| compound | case | theory | remark | out-of-plane electric field in the film (negative if it opposes the polarization) [MV/cm] |
|---|---|---|---|---|
| a shorted capacitor of polar (Pca21) Hf0.5Zr0.5O2 (001) between Mo(110) electrodes | 8 cation planes thick, ordered alloy, bcc Mo strained to fit the film, abrupt single-domain model, polarization counted from cubic fluorite, with La in place of all the outermost cations and 1/2 O removed for each outermost cation at its top interface, polarized away from the top interface | LDA on r2SCAN+rVV10 geometries | not checked against measurements | -4.2 |
| ferroelectric Pca2_1 Hf$_{0.5}$Zr$_{0.5}$O$_{2}$(111) film sandwiched between Ru(0001) electrodes under short-circuit conditions | t$_{FE}$ = 6 cation layers, ordered cations, hcp-Ru strained to the FE lattice, abrupt monodomain model, P vs. cubic fluorite, 1/2 extra O per outermost cation at the FE/top electrode interface, P$_{up}$ state | RPBE on r2SCAN+rVV10 geometries | not checked against measurements | 3.4 |
| a shorted capacitor of polar (Pca21) Hf0.5Zr0.5O2 (001) between W(110) electrodes | 8 cation planes thick, ordered alloy, bcc W strained to fit the film, abrupt single-domain model, polarization counted from cubic fluorite, with 1/6 O added for each outermost cation at its top interface, polarized toward the top interface | PBEsol on r2SCAN+rVV10 geometries | not checked against measurements | 1.3 |
| a shorted capacitor of tetragonal (P4mm) BaTiO3 (001) between SrO-ended SrRuO3(001) electrodes | 17 cation planes thick, ending in TiO2, at -2% biaxial strain, cubic perovskite SrRuO3 strained to fit the film, abrupt single-domain model | TASK on r2SCAN+rVV10 geometries | not checked against measurements; sensitive to spin; a band edge is near the Fermi level in r2SCAN+rVV10, so carriers may spill into the film | -4.1 |